Computed values

| Crystal | Symmetry | System | Functional | Result |
|---|---|---|---|---|
| intermetallic Zr5Zn4Ga | P4/mmm | (110) slab, film thickness 6.5 Å | PBEsol | mean distance to the closest neighbouring atom 2.836 Å; film thickness (nucleus to nucleus) 4.558 Å; min. internuclear distance 2.812 Å |
| BaCdAsF | P4/nmm | (100) slab, film thickness 13.1 Å | PBEsol | mean distance to the closest neighbouring atom 2.633 Å; film thickness (nucleus to nucleus) 11.18 Å; min. internuclear distance 2.523 Å |
| Y2Ge3N4O3 | P-421m | (100) slab, film thickness 3.9 Å | HSE06 | mean distance to the closest neighbouring atom 1.849 Å; film thickness (nucleus to nucleus) 3.130 Å; min. internuclear distance 1.661 Å |
| BaAu4As2 | - | (100) film, about 12 Å thick (on the ordered crystal's own axes), with Ag for the outermost Au | PBEsol | mean distance to the closest neighbouring atom 2.593 Å; vertical distance between the top and bottom atoms 11.46 Å; nearest-neighbor distance between a substituted site and the rest of the film 2.465 Å |